Calculated properties

At the rev-vdW-DF2 level, the H_Ru defect 4.3 Å beneath the Al-terminated (100) surface of RuAl (H sits at the side of the vacancy, whose formation is included) (remark: this method missed its lab check on pure metals) shows a substitution energy (H taken from gaseous ½ H2, Ru returned to solid Ru) of 1.40 eV.

At the PBEsol on r²SCAN geometries level, amorphous Ni₅₀Zr₅₀ with one Zr atom replaced by Ru (averaged over the different sites) (remark: not checked against measurements; a learned potential made the glass; only 1 site gave a value; sites were chosen for an easy hop of the host's atom) shows a binding energy to a neighbouring Zr vacancy (positive if they attract) of -0.20 eV and a barrier to hop into a neighbouring Zr vacancy of 0.91 eV.

According to PBEsol on r²SCAN geometries, dissolved Al in Mo2N [I41/amd] (rich limits set by the pure elements or spontaneous vacancies, ignoring other compounds) (remark: the same calculation in r2SCAN missed its lab check; the host's order may not be its lowest; the perfect host can distort, which makes this less sure; may not be converged with the cell's size; this route is in doubt) has an equilibrium activation energy of diffusion by Mo vacancies, from its most stable site (Mo-rich) of 3.20 eV and an equilibrium activation energy of diffusion by Mo vacancies, from its most stable site (N-rich) of 2.90 eV.

According to optB88-vdW//r²SCAN+rVV10, the reaction N-H* + HfCp(NMe2)3 → N-Hf(C5H5)(NMe2)2* + HNMe2 (HfCp(NMe2)3 = (cyclopentadienyl)tris(dimethylamido)hafnium) at a full inhibitor layer of benzenethiol (bound by PhSH + NH2* → C6H5S* + NH3; 3.4 per nm²) on NH₂/NH-terminated amorphous Si₃N₄ (4.3 NH₂/nm², 4.3 NH/nm²) (in-plane cell area 1.16 nm²) (remark: not checked against measurements; from a constrained structure, not a true saddle; its edge-sharing tetrahedra may be unusually reactive; one patch of a glass that a learned potential made; the slab has a lower form) has a transition-state energy (relative to the separated reactants) of 6.37 eV, an activation barrier (from the adsorbed state) of 7.36 eV and a shift of the transition-state energy by the inhibitor (inhibited less uninhibited surface, each at its best site) of 6.98 eV.

At the rev-vdW-DF2 level, solid Ga(hmds)2(C7H13N)H (C7H13N has SMILES C1CN2CCC1CC2) (molecular crystal, SG P1̄, 2 f.u./primitive cell) shows a density of 1.181 g/cm³.

According to a mean-field microkinetic model on optB88-vdW//rev-vdW-DF2 (worse than guessing on published processes), thermal ALD of CoSi2 on Si-terminated CoSi2(111) from CoCl2, then SiH2Cl2 (doses: 10 Pa for 2 s then 100 Pa for 10 s, with 5 s purges) (remark: this model missed its lab check; growth from the precursor alone may be false; some by-products' volatility is assumed; saturation is unsure, as dense layers rebuild the surface; no growth of CoSi2; that may be false, as this functional puts deposition too far uphill; not yet steady) has a net Co growth per cycle (100 °C) of 0.0074 atoms/nm², a net Si growth per cycle (100 °C) of -0.0053 atoms/nm², a net Co growth per cycle (200 °C) of 0.062 atoms/nm² and a net Si growth per cycle (200 °C) of 0.011 atoms/nm².

At the a collision-limit estimate on r²SCAN-D4//PBE0-D3(BJ) level, the gas-phase reaction MoCl4(NCMe)2 → MoCl3(NCMe)2 + Cl (NCMe: acetonitrile) (remark: not checked against measurements; a ground state's spin is unsure) shows a log10 of an upper bound on the high-pressure rate constant in s⁻¹ (200 °C) of -16.1, a log10 of an upper bound on the high-pressure rate constant in s⁻¹ (300 °C) of -10.3 and a log10 of an upper bound on the high-pressure rate constant in s⁻¹ (400 °C) of -6.3.

According to HSE06-D3(BJ)//r²SCAN+rVV10 with a ωB97M-V cluster correction, the reaction SiH3CH3(g) + H* → SiH2CH3* + H2(g) (exchange with a surface group; the two bonds swap partners) at a surface Ge atom next to Si on H-covered Si(001)-2×1 (2.36 nm² cell) (remark: not checked against measurements; a state may be no true minimum) has a reverse barrier (from the adsorbed products) of 2.31 eV.

According to LC-ωPBE-D3(BJ)/SMD//B3LYP-D4, the aqueous cleavage of the Ge-Ge bond of GeH3-GeH3 (a cluster model of germanium) by water (direct mechanism in pure water, no adduct, 3 extra explicit H2O) (remark: this method missed its lab check; the change with temperature is unreliable; rough, as its top isn't a saddle; ωB97M-V's barriers for Ge and SiGe are far above those from measured etch rates) has a log10 of the Eyring rate per bond in s⁻¹ (80 °C, in pure water) of -15.1 and a log10 of the Eyring rate per bond in s⁻¹ (160 °C, in pure water) of -11.1.

At the LAK on r²SCAN geometries level, an O atom (bonded to 2 In and 1 Zn at 1.91 to 2.05 Å) in low-density amorphous InGaZnO₄ (5.24 g/cm³) (quenched structure 8, no defects) (remark: such values missed their lab check; a learned potential made the glass) shows a quadrupole coupling C_Q of ¹⁷O of 5.25 MHz.

According to RPBE, HCHO adsorbed on bare NiSi(010), in the setting Pnma, whose b is the shortest axis (coverage 0.89 per nm², intact) (remark: the thin slab distorts; the surface is metastable, as it has a lower form) has a shortest bond from adsorbate O to surface Si of 1.69 Å.

According to HSE06 on r²SCAN+rVV10 geometries, Y substituting for Hf paired with an O vacancy at the 180° domain wall on (010) in polar orthorhombic (Pca2₁) Hf₀.₅Zr₀.₅O₂ (tetragonal displacement pattern kept, polar layers unshifted, cations ordered on alternate (001) planes, +1 charge state, defect at (x, y, z) = (0, 0, 0) and (0.25, -0.25, 0.25) of the nonpolar parent cell, 3-fold O site, areal defect density 1/(53 Å²) on the wall) (remark: not checked against measurements; uncorrected for its images' field, which can attract the wall) has a size of its energy difference between the two domains of 0.076 eV.